{"formula": "single N atom inserted into amorphous Ta75Si25", "case": "one supercell, lowest-energy site, neighbors Ta 2.12, Ta 2.13, Ta 2.16, Ta 2.17, Ta 2.25, Ta 2.38 Å, no zero-point energy", "xc": "RPBE on rescaled r2SCAN geometries", "remark": "not checked against measurements; the glass itself settled at a site, which makes this unsure; a most stable site has a host atom moved to another place, and a lower one may have been missed; a learned potential made the glass", "solution energy at the most stable site (per atom, from N2 gas) [eV]": -2.51}
{"formula": "single F atom inserted into amorphous Ti35Si22N43", "case": "in one cell, at the most stable site, with nearby atoms Si 1.70, Ti 2.28, Ti 2.61, Ti 2.67 Å away, without zero-point energy", "xc": "r2SCAN meta-GGA", "remark": "not checked against measurements; a site's energy may be too low, if the glass itself settled; a most stable site has a host atom moved to another place, and a lower one may have been missed; a learned potential made the glass", "solution energy at the most stable site (per atom, from F2 gas) [eV]": -4.71}
{"formula": "an extra C atom in amorphous Al60Ti40", "case": "mean over cells, without zero-point energy", "xc": "RPBE on rescaled r2SCAN geometries", "remark": "not checked against measurements; a learned potential made the glass", "solution energy at the most stable site (per atom, from diamond) [eV]": -1.05}
{"formula": "single F atom inserted into amorphous Ir45Ta55", "case": "average over simulation cells, zero-point energy not included", "xc": "PBEsol on rescaled r2SCAN geometries", "remark": "not checked against measurements; a site's energy may be too low, if the glass itself settled; a most stable site has a host atom moved to another place, and a lower one may have been missed; the search's rougher settings may have chosen the wrong site or path; a learned potential made the glass", "solution energy at the most stable site (per atom, from F2 gas) [eV]": -2.66}
{"formula": "single B atom inserted into amorphous Ru50Ta50", "case": "in one cell, at the most stable site, with nearby atoms Ru 2.09, Ru 2.12, Ru 2.13, Ta 2.36, Ru 2.44, Ta 2.47, Ta 2.54, Ta 2.81 Å away, without zero-point energy", "xc": "RPBE on rescaled r2SCAN geometries", "remark": "not checked against measurements; a learned potential made the glass", "solution energy at the most stable site (per atom, from α-rhombohedral B) [eV]": -1.15}
{"formula": "single Cl atom inserted into amorphous Ta50N32O18", "case": "most favorable site in a single supercell, 2.47, 2.55, 2.75 and 2.77 Å from nearby Ta atoms, zero-point energy not included", "xc": "r2SCAN meta-GGA", "remark": "not checked against measurements; a cell of the glass isn't fully settled; a most stable site has a host atom moved to another place, and a lower one may have been missed; a learned potential made the glass", "solution energy at the most stable site (per atom, from Cl2 gas) [eV]": -1.68}
{"formula": "single Cl atom inserted into amorphous Ir45Ta55", "case": "one supercell, lowest-energy site, neighbors Ta 2.41, Ta 2.42, Ta 2.49, Ta 2.52, Ta 2.52, Ta 2.69 Å, no zero-point energy", "xc": "r2SCAN meta-GGA", "remark": "not checked against measurements; the glass itself settled at a site, which makes this unsure; a most stable site has a host atom moved to another place, and a lower one may have been missed; a learned potential made the glass", "solution energy at the most stable site (per atom, from Cl2 gas) [eV]": 0.44}
{"formula": "single C atom inserted into amorphous Ta4N", "case": "one supercell, lowest-energy site, neighbors Ta 2.16, Ta 2.18, Ta 2.19, Ta 2.22, Ta 2.25, Ta 2.28 Å, no zero-point energy", "xc": "RPBE on rescaled r2SCAN geometries", "remark": "not checked against measurements; a cell of the glass isn't fully settled; a most stable site has a host atom moved to another place, and a lower one may have been missed; a learned potential made the glass", "solution energy at the most stable site (per atom, from diamond) [eV]": -1.45}